Computed values

We ran ωB97M-V//ωB97X-D3(BJ) on gaseous CH3CHC(O)OH (remark: not checked against measurements) and found that its EA_ad is 1.48 eV.
When gaseous Ta(SH)4 (name: tetrakis(sulfanyl)tantalum) is calculated with B2GP-PLYP-D3(BJ)//ωB97X-D3(BJ) (remark: not checked against measurements; a ground state's spin is unsure), the EA_ad is 1.33 eV and the vertical detachment energy (VDE) of the anion is 1.62 eV.
When gaseous SiH2(iBu) (name: dihydrido(isobutyl)silicon) is calculated with r2SCAN-D4//ωB97X-D3(BJ) (remark: this method's mean absolute error is over its lab check's limit), the EA_ad is 1.11 eV.
We ran r2SCAN-D4//ωB97X-D3(BJ) on gaseous InCp (name: (cyclopentadienyl)indium) (remark: not checked against measurements; more diffuse functions might bind the anion more; the ion is at best metastable) and found that its EA (adiabatic, to the rearranged anion) is -0.11 eV and its vertical detachment energy (VDE) of the structurally rearranged anion is 0.24 eV.
We ran ωB97M-V//ωB97X-D3(BJ) on gaseous TaF4(NH3) (name: amminetetrafluorotantalum) (remark: not checked against measurements) and found that its adiabatic electron affinity EA_ad (anion fragments into a weakly bound complex) is 1.18 eV.
When gaseous AlMe(acac) (name: (acetylacetonato)(methyl)aluminium) is calculated with ωB97M-V//ωB97X-D3(BJ) (remark: not checked against measurements; a ground state's spin is unsure), the EA_ad is 0.75 eV and the vertical detachment energy (VDE) of the anion is 1.08 eV.
We ran B2GP-PLYP-D3(BJ)//ωB97X-D3(BJ) on gaseous B(CH2Ph)Cl2 (name: (benzyl)dichloroborane) (remark: not checked against measurements) and found that its EA_ad is 0.27 eV and its vertical detachment energy (VDE) of the anion is 1.25 eV.
When gaseous AlMe2Br (name: bromodimethylaluminium) is calculated with PBE0-D3(BJ)//ωB97X-D3(BJ) (remark: not checked against measurements), the EA_ad is 0.51 eV and the vertical detachment energy (VDE) of the anion is 1.44 eV.
When gaseous SiMe2(tBu) (name: (tert-butyl)dimethylsilicon) is calculated with ωB97M-V//ωB97X-D3(BJ), the EA_ad is 1.06 eV.
When gaseous Ir(Me-amd)(cod) (name: (1,5-cyclooctadiene)(N,N'-dimethylacetamidinato)iridium) is calculated with PBE0-D3(BJ)//ωB97X-D3(BJ) (remark: not checked against measurements; more diffuse functions might bind the anion more; the ion is at best metastable; a dipole-bound anion wouldn't show in this basis), the EA_ad is -0.22 eV.
We ran ωB97M-V//ωB97X-D3(BJ) on gaseous ZnEt2(SMe2) (name: (dimethyl sulfide)diethylzinc) (remark: not checked against measurements; more diffuse functions might bind the anion more; the ion is at best metastable; a dipole-bound anion wouldn't show in this basis) and found that its adiabatic electron affinity EA_ad (anion fragments into a weakly bound complex) is -0.55 eV.
When gaseous HfF4(NH3) (name: amminetetrafluorohafnium) is calculated with PBE0-D3(BJ)//ωB97X-D3(BJ) (remark: not checked against measurements; the ion is at best metastable; a dipole-bound anion wouldn't show in this basis), the adiabatic electron affinity EA_ad (anion fragments into a weakly bound complex) is -0.33 eV.
We ran ωB97M-V//ωB97X-D3(BJ) on gaseous YHCl (name: chlorohydridoyttrium) (remark: not checked against measurements) and found that its EA_ad is 1.16 eV.
We ran ωB97M-V//ωB97X-D3(BJ) on gaseous CF2CFOCF2CF2 (remark: not checked against measurements) and found that its EA_ad is 2.10 eV.
We ran r2SCAN-D4//ωB97X-D3(BJ) on gaseous SiCl (name: chlorosilylidyne radical) (remark: this method's mean absolute error is over its lab check's limit) and found that its EA_ad is 1.37 eV.
We ran B2GP-PLYP-D3(BJ)//ωB97X-D3(BJ) on gaseous ZnHPh (name: hydrido(phenyl)zinc) (remark: not checked against measurements; the ion is at best metastable) and found that its EA_ad is -0.25 eV and its vertical detachment energy (VDE) of the anion is 0.55 eV.
When gaseous SnH3(tBu) (name: (tert-butyl)trihydridotin) is calculated with CCSD(T)//ωB97X-D3(BJ) (remark: not checked against measurements; the ion is at best metastable), the EA_ad is -0.42 eV and the vertical detachment energy (VDE) of the anion is 0.83 eV.
When gaseous BMe2(NCO) (name: (isocyanato)dimethylborane) is calculated with ωB97M-V//ωB97X-D3(BJ) (remark: not checked against measurements; the ion is at best metastable), the EA_ad is -0.33 eV and the vertical detachment energy (VDE) of the anion is 1.27 eV.
When gaseous SnMe3(NSi2H6) (name: (disilylamido)trimethyltin) is calculated with r2SCAN-D4//ωB97X-D3(BJ) (remark: not checked against measurements; the ion is at best metastable), the EA_ad is 0.18 eV and the vertical detachment energy (VDE) of the anion is 1.85 eV.
When gaseous Ni(EtCp)H (name: (ethylcyclopentadienyl)hydridonickel) is calculated with B2GP-PLYP-D3(BJ)//ωB97X-D3(BJ) (remark: not checked against measurements; the double hybrid and the other functionals disagree), the EA_ad is 1.86 eV.
When gaseous NFCl (name: chlorofluoronitrogen) is calculated with ωB97M-V//ωB97X-D3(BJ) (remark: not checked against measurements; a ground state's spin is unsure), the adiabatic electron affinity EA_ad (anion fragments into a weakly bound complex) is 1.65 eV.
When gaseous SiHMe (name: hydrido(methyl)silicon) is calculated with CCSD(T)//ωB97X-D3(BJ), the EA_ad is 0.70 eV.
When gaseous Zr(NH2)2(NMe2)2 (name: diamidobis(dimethylamido)zirconium) is calculated with PBE0-D3(BJ)//ωB97X-D3(BJ) (remark: not checked against measurements; more diffuse functions might bind the anion more; the ion is at best metastable), the EA_ad is -0.45 eV and the vertical detachment energy (VDE) of the anion is 0.25 eV.
We ran B2GP-PLYP-D3(BJ)//ωB97X-D3(BJ) on gaseous AlH(NMe3) (name: hydrido(trimethylamine)aluminium) (remark: not checked against measurements; more diffuse functions might bind the anion more; the ion is at best metastable; a dipole-bound anion wouldn't show in this basis) and found that its adiabatic electron affinity EA_ad (anion fragments into a weakly bound complex) is -0.48 eV.
When gaseous SOF (name: fluorooxosulfur) is calculated with ωB97M-V//ωB97X-D3(BJ), the EA_ad is 1.33 eV.
We ran ωB97M-V//ωB97X-D3(BJ) on gaseous CH3CHNHCH2CH3 (remark: not checked against measurements; the ion is at best metastable) and found that its EA_ad is -0.38 eV.
When gaseous BH3(PH3) (name: trihydrido(phosphine)boron) is calculated with B2GP-PLYP-D3(BJ)//ωB97X-D3(BJ) (remark: not checked against measurements; the ion is at best metastable; a dipole-bound anion wouldn't show in this basis), the adiabatic electron affinity EA_ad (anion fragments into a weakly bound complex) is -0.30 eV.
When gaseous SbH2(NHMe) (name: dihydrido(methylamido)antimony) is calculated with B2GP-PLYP-D3(BJ)//ωB97X-D3(BJ) (remark: not checked against measurements; the ion is at best metastable), the EA_ad is -0.39 eV and the vertical detachment energy (VDE) of the anion is 0.64 eV.
We ran CCSD(T)//ωB97X-D3(BJ) on gaseous GeH2MeCl (name: chloro(methyl)germane) (remark: not checked against measurements; the ion is at best metastable; a dipole-bound anion wouldn't show in this basis) and found that its EA_ad is -0.12 eV.
When gaseous TaF4(AsH3) (name: (arsine)tetrafluorotantalum) is calculated with ωB97M-V//ωB97X-D3(BJ) (remark: not checked against measurements), the adiabatic electron affinity EA_ad (anion fragments into a weakly bound complex) is 1.84 eV.
When gaseous SiBr(NMe2)3 (name: bromotris(dimethylamino)silane) is calculated with PBE0-D3(BJ)//ωB97X-D3(BJ) (remark: not checked against measurements; the ion is at best metastable; a dipole-bound anion wouldn't show in this basis), the EA_ad is -0.59 eV.
When gaseous CH3CHCHO is calculated with ωB97M-V//ωB97X-D3(BJ) (remark: not checked against measurements), the EA_ad is 1.52 eV.